Computed values

Q: What does DFT (r2SCAN) give for (211) cleavage of titanium carbide (TiC) (Fm3̄m, No. 225) (C- and Ti-terminated fracture surfaces, with the atoms of one atomic plane partitioned between them) (remark: r2SCAN probably overstates the clean faces' magnetism; this cut was chosen for its relaxed work, and a flat one may break fewer bonds)?
A: The traction (at a rigid opening of 1.05 Å) is 55.9 GPa, the traction (at a rigid opening of 1.4 Å) is 41.7 GPa, the traction (at a rigid opening of 1.9 Å) is 21.9 GPa, the traction (at a rigid opening of 2.6 Å) is 6.76 GPa and the traction (at a rigid opening of 3.6 Å) is 1.78 GPa.

Task: estimate the DFT (r2SCAN) result for decohesion at a (111) layer of titanium atoms substituting for rhodium in rhodium (Rh) (Fm3̄m, No. 225) (4.0 Ti atoms/nm² (1 per 4 primitive surface cells), charge-neutral supercell, cleaved between atomic layers 2.19 Å apart) (remark: r2SCAN probably overstates the clean faces' magnetism).
Answer: traction (at a rigid opening of 2.2 Å) 5.61 GPa

Q: What does DFT (r2SCAN) give for decohesion at a (001) layer of copper atoms substituting for molybdenum in molybdenum disilicide (MoSi₂) (I4/mmm, No. 139) (C11b structure with 2.44 Cu atoms per nm² (equivalently 1 per 4 2D primitive cells), neutral cell, separation between planes 1.33 Å apart, both cleavage faces terminated by Si)?
A: The traction (at a rigid opening of 2.2 Å) is 4.15 GPa.

Q: What does DFT (r2SCAN) give for cleavage on the (110) plane of VN (Fm-3m) (cut between atomic planes 1.45 Å apart, with V and N outermost on both sides) (remark: in r2SCAN the structure is unstable, or nearly so, even before it's strained; r2SCAN probably overstates the clean faces' magnetism)?
A: The traction (at a rigid opening of 0.15 Å) is 24.6 GPa, the traction (at a rigid opening of 0.3 Å) is 37.3 GPa, the traction (at a rigid opening of 0.45 Å) is 41.7 GPa, the traction (at a rigid opening of 0.49 Å) is 41.9 GPa, the traction (at a rigid opening of 0.6 Å) is 41.0 GPa and the traction (at a rigid opening of 0.8 Å) is 36.2 GPa.

Q: What does DFT (r2SCAN) give for decohesion at a (0001) layer of tantalum atoms substituting for ruthenium in ruthenium (Ru) (P6₃/mmc, No. 194) (3.95 Ta atoms/nm² (1 per 4 primitive surface cells), charge-neutral supercell, cleaved between atomic layers 2.13 Å apart)?
A: The traction (at a rigid opening of 0.25 Å) is 31.4 GPa, the traction (at a rigid opening of 0.45 Å) is 38.4 GPa, the traction (at a rigid opening of 0.55 Å) is 39.1 GPa, the traction (at a rigid opening of 0.65 Å) is 38.6 GPa, the traction (at a rigid opening of 0.9 Å) is 34.3 GPa and the traction (at a rigid opening of 1.4 Å) is 22.0 GPa.

Task: estimate the DFT (r2SCAN) result for cleavage on the (001) plane of ZrSi2 (Cmcm) (C49 structure, axes c < a < b, cut between atomic planes 1.83 Å apart, with Zr and Si outermost on both sides).
Answer: traction (at a rigid opening of 1.05 Å) 16.4 GPa, traction (at a rigid opening of 1.4 Å) 8.46 GPa, traction (at a rigid opening of 1.9 Å) 4.14 GPa, traction (at a rigid opening of 2.6 Å) 2.03 GPa and traction (at a rigid opening of 3.6 Å) 0.75 GPa

Task: estimate the DFT (r2SCAN) result for (101) cleavage of platinum silicide (PtSi) (Pnma, No. 62) (MnP-type, b < a < c, cleaved between atomic layers 0.78 Å apart, both faces Si-terminated) (remark: in r2SCAN the structure is unstable, or nearly so, even before it's strained).
Answer: traction (at a rigid opening of 0.15 Å) 15.1 GPa, traction (at a rigid opening of 0.3 Å) 23.5 GPa, traction (at a rigid opening of 0.45 Å) 27.2 GPa, traction (at a rigid opening of 0.55 Å) 27.8 GPa, traction (at a rigid opening of 0.6 Å) 27.7 GPa and traction (at a rigid opening of 0.8 Å) 24.7 GPa

Task: estimate the DFT (r2SCAN) result for (111) cleavage of boron nitride (BN) (F4̄3m, No. 216) (fracture surfaces ending in B and N layers respectively, originally 1.56 Å apart).
Answer: traction (at a rigid opening of 0.15 Å) 63.7 GPa, traction (at a rigid opening of 0.3 Å) 91.0 GPa, traction (at a rigid opening of 0.45 Å) 99.7 GPa, traction (at a rigid opening of 0.5 Å) 100.2 GPa, traction (at a rigid opening of 0.6 Å) 98.8 GPa and traction (at a rigid opening of 0.8 Å) 90.5 GPa

Q: What does DFT (r2SCAN) give for decohesion at a (101̄0) layer of boron atoms substituting for nitrogen in tantalum nitride (TaN) (P6̄m2, No. 187) (WC structure type, 2.95 B/nm² = 1 per 4 primitive 2D cells, no net cell charge, interplanar spacing at the cut 1.70 Å, terminations N and Ta on the two faces) (remark: r2SCAN probably overstates the clean faces' magnetism; the guest affects this cut only indirectly)?
A: The traction (at a rigid opening of 2.2 Å) is 4.07 GPa.

Task: estimate the DFT (r2SCAN) result for cleavage on the (0001) plane of Y (P63/mmc) (cut between atomic planes 2.85 Å apart) (remark: a lower, probably false magnetic state was set aside).
Answer: traction (at a rigid opening of 1.15 Å) 8.34 GPa, traction (at a rigid opening of 1.4 Å) 8.07 GPa, traction (at a rigid opening of 1.9 Å) 6.72 GPa, traction (at a rigid opening of 2.6 Å) 4.58 GPa and traction (at a rigid opening of 3.6 Å) 2.14 GPa

Q: What does DFT (r2SCAN) give for decohesion at a (111) layer of aluminum atoms substituting for cobalt in cobalt disilicide (CoSi₂) (Fm3̄m, No. 225) (fluorite (C1) structure, 2.05 Al atoms/nm², i.e. 1 per 4 primitive cells of the cleavage plane, no net charge in the cell, fracture between atomic planes separated by 1.53 Å, both surfaces terminated by Si)?
A: The traction (at a rigid opening of 0.25 Å) is 25.8 GPa, the traction (at a rigid opening of 0.45 Å) is 29.7 GPa, the traction (at a rigid opening of 0.65 Å) is 27.3 GPa, the traction (at a rigid opening of 0.9 Å) is 20.6 GPa, the traction (at a rigid opening of 1.4 Å) is 7.06 GPa and the traction (at a rigid opening of 2.2 Å) is 2.07 GPa.

Task: estimate the DFT (r2SCAN) result for decohesion at a (111) layer of silver atoms substituting for copper in copper (Cu) (Fm3̄m, No. 225) (6.03 Ag atoms/nm² (1 per 3 primitive surface cells), charge-neutral supercell, cleaved between atomic layers 2.06 Å apart).
Answer: traction (at a rigid opening of 0.25 Å) 16.1 GPa, traction (at a rigid opening of 0.45 Å) 19.0 GPa, traction (at a rigid opening of 0.65 Å) 18.2 GPa, traction (at a rigid opening of 0.9 Å) 15.4 GPa, traction (at a rigid opening of 1.4 Å) 9.12 GPa and traction (at a rigid opening of 2.2 Å) 3.47 GPa